First-principles data

compound  case  theory  remark  result
complexation of aqueous [Zr(OH)₄(H₂O)₂] by NH₃ to form [Zr(NH₃)(OH)₄(H₂O)] with loss of H₂O  -  r2SCAN-D4/SMD//B3LYP-D4 with 12 explicit outer waters  not checked against measurements, and ωB97M-V/SMD's mean absolute error on binding constants is 1.8 log units  log10 of the equilibrium constant at 25 °C 0.9
reaction [Ti(OH)₄(H₂O)₂] + C₆H₈O₇ ⇌ [Ti(C₆H₅O₇)(OH)(H₂O)₂] + 3 H₂O in aqueous solution  ligand, in any protonation state: citrate  PBE0-D3(BJ)/SMD//B3LYP-D4 with 12 explicit outer waters  not checked against measurements, and ωB97M-V/SMD's mean absolute error on binding constants is 1.8 log units  log10 of the equilibrium constant at 25 °C 15.1
the aqueous equilibrium [MoO4]²⁻ + C6H6O2 ⇌ [MoO3(C6H4O2)]²⁻ + H2O  ligand, in any protonation state: catecholate  PBE0-D3(BJ)/SMD//B3LYP-D4 with 12 explicit outer waters  not checked against measurements, and ωB97M-V/SMD's mean absolute error on binding constants is 1.8 log units  log10 of the equilibrium constant at 25 °C -1.5
complexation of aqueous [VO(OH)₃] by C₆H₆O₂ to form [VO(C₆H₅O₂)(OH)₂] with loss of H₂O  ligand, in any protonation state: catecholate  r2SCAN-D4/SMD//B3LYP-D4 with no outer waters  not checked against measurements, and ωB97M-V/SMD's mean absolute error on binding constants is 8.1 log units  log10 of the equilibrium constant at 25 °C -1.1
reaction [Ti(OH)₄(H₂O)₂] + C₃H₇NO₂ ⇌ [Ti(C₃H₆NO₂)(OH)₃(H₂O)] + 2 H₂O in aqueous solution  ligand, in any protonation state: L-alaninate  ωB97M-V/SMD//B3LYP-D4 with 12 explicit outer waters plus a DLPNO-CCSD(T) correction found without them  not checked against measurements, and ωB97M-V/SMD's mean absolute error on binding constants is 1.8 log units  log10 of the equilibrium constant at 25 °C 6.5
reaction [WO₂(OH)₂(H₂O)₂] + C₂H₅NO₂ ⇌ [WO₂(C₂H₄NO₂)(OH)(H₂O)] + 2 H₂O in aqueous solution  ligand, in any protonation state: acetohydroxamate  DLPNO-CCSD(T)/CBS//B3LYP-D4 plus ωB97M-V/SMD solvation with no outer waters  not checked against measurements, and ωB97M-V/SMD's mean absolute error on binding constants is 8.1 log units  log10 of the equilibrium constant at 25 °C 8.9
ligand-exchange equilibrium [BF₃(OH)]⁻ + HF ⇌ [BF₄]⁻ + H₂O in water  -  ωB97M-V/C-PCM//B3LYP-D4 with no outer waters  not checked against measurements, and ωB97M-V/SMD's mean absolute error on binding constants is 8.1 log units  log10 of the equilibrium constant at 25 °C 8.0
the aqueous equilibrium [ZrF(OH)3(H2O)2] + HF ⇌ [ZrF2(OH)2(H2O)2] + H2O  -  PBE0-D3(BJ)/SMD//B3LYP-D4 with 12 explicit outer waters  not checked against measurements, and ωB97M-V/SMD's mean absolute error on binding constants is 1.8 log units  log10 of the equilibrium constant at 25 °C 8.6
the aqueous equilibrium [NbO(OH)3(H2O)2] + NH3 ⇌ [NbO(NH3)(OH)3(H2O)] + H2O  -  ωB97M-V/SMD//B3LYP-D4 with 12 explicit outer waters  not checked against measurements, and ωB97M-V/SMD's mean absolute error on binding constants is 1.8 log units  log10 of the equilibrium constant at 25 °C 3.0; standard Gibbs energy of reaction at 25 °C -17.1 kJ/mol
the aqueous equilibrium [Hf(OH)4(H2O)2] + C3H7NO2 ⇌ [Hf(C3H6NO2)(OH)3(H2O)] + 2 H2O  ligand, in any protonation state: β-alaninate  ωB97M-V/C-PCM//B3LYP-D4 with no outer waters  not checked against measurements, and ωB97M-V/SMD's mean absolute error on binding constants is 8.1 log units  log10 of the equilibrium constant at 25 °C 7.8
[Hf(OH)₆]²⁻(aq) + C₃H₄O₄(aq) ⇌ [Hf(C₃H₂O₄)(OH)₄]²⁻(aq) + 2 H₂O  ligand, in any protonation state: malonate  r2SCAN-D4/SMD//B3LYP-D4 with no outer waters  not checked against measurements, and ωB97M-V/SMD's mean absolute error on binding constants is 8.1 log units  log10 of the equilibrium constant at 25 °C 21.6
aqueous equilibrium [Sb(OH)3] + NO3⁻ + H⁺ ⇌ [Sb(NO3)(OH)2(H2O)]  ligand, in any protonation state: nitrate  PBE0-D3(BJ)/SMD//B3LYP-D4 with 12 explicit outer waters  not checked against measurements, and ωB97M-V/SMD's mean absolute error on binding constants is 1.8 log units  log10 of the equilibrium constant at 25 °C -2.1
the aqueous equilibrium [TaO(OH)3(H2O)2] + C4H6O5 ⇌ [Ta(C4H4O5)(OH)3(H2O)] + 2 H2O  ligand, in any protonation state: L-malate  ωB97M-V/SMD//B3LYP-D4 with 12 explicit outer waters plus a DLPNO-CCSD(T) correction found without them  not checked against measurements, and ωB97M-V/SMD's mean absolute error on binding constants is 1.8 log units  log10 of the equilibrium constant at 25 °C 2.1
ligand-exchange equilibrium [Ge(OH)₅]⁻ + C₂H₄O₂ ⇌ [Ge(C₂H₃O₂)(OH)₄]⁻ + H₂O in water  ligand, in any protonation state: acetate  PBE0-D3(BJ)/SMD//B3LYP-D4 with 12 explicit outer waters  not checked against measurements, and ωB97M-V/SMD's mean absolute error on binding constants is 1.8 log units  log10 of the equilibrium constant at 25 °C 3.8
[Ge(OH)₆]²⁻(aq) + C₃H₄O₄(aq) ⇌ [Ge(C₃H₂O₄)(OH)₄]²⁻(aq) + 2 H₂O  ligand, in any protonation state: malonate  ωB97M-V/SMD//B3LYP-D4 with no outer waters  not checked against measurements, and ωB97M-V/SMD's mean absolute error on binding constants is 8.1 log units  log10 of the equilibrium constant at 25 °C 20.2; standard Gibbs energy of reaction at 25 °C -115.1 kJ/mol
addition of H⁺ and Cl⁻ to neutral [MoOCl₂(H₂O)₃] in water to form [MoCl₃(OH)(H₂O)₂] with elimination of H₂O  -  r2SCAN-D4/SMD//B3LYP-D4 with 12 explicit outer waters  not checked against measurements, and ωB97M-V/SMD's mean absolute error on binding constants is 1.8 log units  log10 of the equilibrium constant at 25 °C 2.1